Within rev-vdW-DF2, hexagonal SnS (tin monosulfide) [P6_3mc] is found to have a calculated band gap E_g of 0.00 eV. In experiments on SnS (phase not stated), the band gap is 1.1 eV (indirect, bulk). Within rev-vdW-DF2, trigonal Ge2Si3C3Sn2 [P3m1] (+1.5% biaxial strain in the (0001) plane, other dimensions held) is found to have a calculated band gap E_g of 0.00 eV. orthorhombic MgCuP [Pnma] was studied in mBJ, where its calculated band gap E_g equals 0.52 eV. orthorhombic K2TeOF4 [Cmcm] (at 1.5 GPa) was studied in HSE06@PBE, where its calculated band gap E_g equals 6.50 eV. trigonal ordered CdS0.875Se0.125 [P3m1] was studied in HSE06@PBE, where its calculated band gap E_g equals 1.48 eV. wurtzite AlP [P63mc] (on the lattice of GaP) was studied in r2SCAN+D3(BJ), where its calculated band gap E_g equals 2.32 eV. In the lab, unstrained AlP (sphalerite, F-43m) shows a band gap of 2.5 eV (298 K). Within HSE06@PBE, monoclinic MgHg3ZnTe5 [Cm] is found to have a calculated band gap E_g of 0.89 eV. Within rev-vdW-DF2, hexagonal In2CuSn3 [P6_3/mmc] (on the lattice of Au2CuSn3) is found to have a calculated band gap E_g of 0.00 eV. Within DFT-HSE06, Cd2STe [Cm] (+3% biaxial strain in the (010) plane) is found to have a calculated band gap E_g of 0.69 eV. Within HSE06@PBE, Al6P5N [P31m] (+1.2% biaxial strain in the (0001) plane) is found to have a calculated band gap E_g of 2.39 eV. Within DFT-PBE, orthorhombic CsInOS [Pmm2] (at 4.5 GPa) is found to have a calculated band gap E_g of 0.48 eV. Within GW (G0W0@PBE), trigonal GeSi2 [P-3m1] (-2% biaxial strain in the (0001) plane) is found to have a calculated band gap E_g of 0.83 eV.